DFT results

crystal	functional	remark	ideal work of separation (W_sep) [J m-2]
Fm-3m Ag(111) on F-43m GaP(111)B	r²SCAN+rVV10	this method failed a lab check: work of separation	1.45